formula; space group; system; theory; result
Sr-Ir-Pt-Al compound Sr2IrPt3Al4; C222; Fe(Pt) (4-fold site), 1 in 9; r²SCAN; "density of states within about 0.4 eV of the Fermi energy 0.458 states/eV per atom; spin polarization near the Fermi level -5.46 %; total magnetization of the cell 1.811 Bohr magnetons; largest local magnetic moment (spin contribution) 2.488 Bohr magnetons"
Ru-Ni-Al compound RuNi4Al5; P4/m; -; TM; density of states within about 0.4 eV of the Fermi energy 0.461 states/eV per atom